compound & system & theory & remark & result \\
\hline
amorphous oxide of In and Ga in the atomic ratio 1:2 & O atom (bonded to 1 In and 2 Ga at 1.90 to 2.09 Å), defect-free, quenched sample 8 & r²SCAN with semicore states & such values missed their lab check; a learned potential made the glass & ¹⁷O quadrupole coupling C_Q (eQV_zz/h) 4.93 MHz \\
amorphous oxide of Ga and Zn in the atomic ratio 1:5 & O atom (bonded to 4 Zn at 1.94 to 2.01 Å), defect-free, quenched sample 5 & LAK on r²SCAN geometries & such values missed their lab check; a learned potential made the glass & ¹⁷O quadrupole coupling C_Q (eQV_zz/h) 3.10 MHz \\
amorphous multicomponent oxide with In, Ga and Zn cations in a mole ratio of 1:3:2 & O atom (bonded to 3 Ga at 1.83 to 1.96 Å), defect-free, quenched sample 8 & LAK on r²SCAN geometries & such values missed their lab check; a learned potential made the glass & ¹⁷O quadrupole coupling C_Q (eQV_zz/h) -3.28 MHz \\
amorphous oxide of Ga and Zn in the atomic ratio 2:1 & O atom (bonded to 1 Ga and 3 Zn at 1.85 to 2.13 Å), defect-free, quenched sample 6 & LAK on r²SCAN geometries & such values missed their lab check; a learned potential made the glass & ¹⁷O quadrupole coupling C_Q (eQV_zz/h) 2.75 MHz \\
amorphous In-Zn oxide (In:Zn = 1:1) & O atom (bonded to 3 In and 1 Zn; 2.67 Å from the defect) at an O vacancy with one H 2.0 Å away (charge -1; as H on metal; the missing O was bonded to 1 In and 3 Zn; the metals nearest to the vacant site are In at 1.6 Å, Zn at 1.9 Å, Zn at 2.1 Å, Zn at 2.6 Å and Zn at 3.3 Å) & LAK on r²SCAN geometries & such values missed their lab check; a learned potential made the glass; it may ionize in a larger cell; metals trap two of the electrons, and in HSE06 such forms are almost never as stable as charge +1 & ¹⁷O quadrupole coupling C_Q (eQV_zz/h) -2.72 MHz \\
amorphous multicomponent oxide with In, Ga and Zn cations in a mole ratio of 3:1:1 & O atom (bonded to 2 In, 1 Ga and 1 Zn; 3.85 Å from the defect) at interstitial H (charge +1; as a hydroxyl; nearest metals Zn at 2.3 Å, In at 2.6 Å, In at 2.6 Å, In at 2.6 Å and In at 3.0 Å) & r2SCAN meta-GGA & such values missed their lab check; a learned potential made the glass; the structure isn't a minimum in HSE06; includes a lasting rearrangement of the glass & ¹⁷O quadrupole coupling C_Q (eQV_zz/h) 3.94 MHz; quadrupolar asymmetry 0.20 \\
amorphous multicomponent oxide with In, Ga and Zn cations in a mole ratio of 4:1:1 & O atom (bonded to 1 In, 1 Ga and 1 Zn; 3.58 Å from the defect) at an O vacancy holding one H (charge +1; as H on metal; the missing O was bonded to 2 In, 1 Ga and 1 Zn; nearest metals Ga at 1.9 Å, In at 2.3 Å, Zn at 2.5 Å, In at 2.7 Å and In at 3.9 Å) & r2SCAN meta-GGA & such values missed their lab check; a learned potential made the glass & ¹⁷O quadrupole coupling C_Q (eQV_zz/h) 4.84 MHz; quadrupolar asymmetry 0.69 \\
a-InGaZnO4 (cooling rate 270 K/ps) & O atom (bonded to 1 In, 1 Ga and 1 Zn; 2.46 Å from the defect) at an O vacancy with one H 2.3 Å away (charge -1; as H on metal; the missing O was bonded to 2 In and 2 Zn; the metals nearest to the vacant site are Zn at 1.6 Å, In at 1.8 Å, Zn at 1.9 Å, In at 2.3 Å and Ga at 3.4 Å) & LAK on r²SCAN geometries & such values missed their lab check; a learned potential made the glass; it may ionize in a larger cell; metals trap two of the electrons, and in HSE06 such forms are almost never as stable as charge +1; the sign means little, as η is near 1 & ¹⁷O quadrupole coupling C_Q (eQV_zz/h) -3.18 MHz \\